Simulation summary

Calculations on the removal of one surface atom as AsBr3(g) on Br adsorbed on clean GaAs(110), coverage 4.4 nm⁻² (cell area 1.35 nm²) with r2SCAN+rVV10 (remark: not checked against measurements; a rebuilt layer, which a real surface needn't reach; an upper bound) yield a removal energy (at the easiest site found, with any ligands taken from the surface) of 6.95 eV.
Calculations on the band of the rock of CH3 bonded to Al (the higher in wavenumber of 2 such; one mode per cell) at the reacting site after the step Si-H* + AlMe3 → Si-AlMe2* + CH4 on Si(100)-(2×1)-H phase with all dimers doubly occupied as H–Si–Si–H (simulation cell of 1.2 nm²) with rev-vdW-DF2 (remark: not checked against measurements; the product may have lower forms) yield an infrared intensity (per cell, field normal to the surface) of 76 km/mol.
Calculations on MoCl5 on Si0.5Ge0.5(100) with mixed Si–Ge dimers, OH on the Si end and H on the Ge end, on alternate sides of the row (molecular adsorption, coverage 0.82 nm⁻²) with rev-vdW-DF2//r2SCAN+rVV10 (remark: not checked against measurements; the gap nearly closes, so it's sensitive to the cell and method; one random arrangement of the alloy) yield an adsorption energy (negative if bound) of -1.39 eV.
With transition-state theory on HSE06-D3(BJ)//r2SCAN+rVV10, we obtain for the etch step (*O)SiF3 + H(g) → *O• + SiHF3(g) (H• breaking the last Si-O back bond, from the Si side; once the site has reacted with 1 HF) on OH-terminated α-quartz SiO2(0001) (geminal silanols, 9.7 OH/nm²) (in-plane cell area of 1.44 nm²) (remark: this method missed its lab check on barriers; a lower path may exist; semilocal DFT tends to lower or remove radicals' barriers; the products lie above the transition state) a log10 of the rate of crossing the barrier in s⁻¹ (from the gas at 1 Torr, per free site, 25 °C) of -28.2, a log10 of the rate of crossing the barrier in s⁻¹ (from the gas at 1 Torr, per free site, 250 °C) of -13.9 and a log10 of the rate of crossing the barrier in s⁻¹ (from the gas at 1 Torr, per free site, 600 °C) of -6.4.
With HSE06 (relaxed in HSE06), we obtain for interstitial H in amorphous In-Sn-Zn oxide (In:Sn:Zn = 4:1:1) (remark: a learned potential made the glass; not checked against measurements; only 5 of 18 sites gave a value; in r2SCAN it would probably ionise first at some sites; a larger cell would probably lower r2SCAN's barrier at most sites) a standard deviation over sites of the lowest single-hop barrier (charge -1, from H on metal to a hydroxyl) of 0.34 eV.
With r2SCAN+rVV10, we obtain for the reaction O-H* + O-La(OH)2* → (O)2La(OH)* + H2O (condensation; following O-H* + LaCp3 → O-La(C5H5)2* + CpH and then O-La(C5H5)2* + H2O → O-La(C5H5)(OH)* + CpH and then O-La(C5H5)(OH)* + H2O → O-La(OH)2* + CpH; the grafted La is bonded to one O and two OH of the surface) on hydroxylated α-Al2O3(0001), with 15.3 bridging OH per nm² (1.37 nm² cell) a H-O distance at the transition state (a bond that the reaction forms) of 1.12 Å, a La-O distance at the transition state (a bond that the reaction forms) of 2.48 Å, a O-H distance at the transition state (a bond that the reaction breaks) of 1.35 Å, a La-O distance at the transition state (a bond that the reaction breaks) of 2.53 Å and a lower bound on the transition state's imaginary frequency of 251 cm-1.
With r2SCAN on HSE06 geometries, we obtain for C on O's site next to Mg on Hf's site in HfO2 (Pca21) (charge +1, spin 1/2, on the O site with 3 Hf at a mean 2.10 Å, about C1 symmetry, nucleus: O with 1 C at 1.39 Å, 1 Mg at 2.13 Å and 2 Hf at 2.29 to 2.64 Å, 1.39 Å from the atom with the most spin) (remark: the electron may be partly the host's own; in a test radical the isotropic part was over 25% off the all-electron value) an isotropic ¹⁷O hyperfine coupling a of -27.9 MHz and an axial ¹⁷O hyperfine coupling b (A∥ = a + 2b) of -18.9 MHz.
With HSE06, we obtain for a nearest-neighbor Ti_{Mg}–Sc_{Mg} pair in rocksalt magnesium oxide (charge +1, spin 1, about C2v symmetry, nucleus: O with 5 Mg at 2.08 to 2.12 Å and 1 Ti at 2.16 Å, 2.16 Å from the atom with the most spin, mean of 2 alike) (remark: the sign means little, as η is near 1) a quadrupole coupling eQVzz/h of ¹⁷O of 0.34 MHz and a field-gradient asymmetry η of 0.95.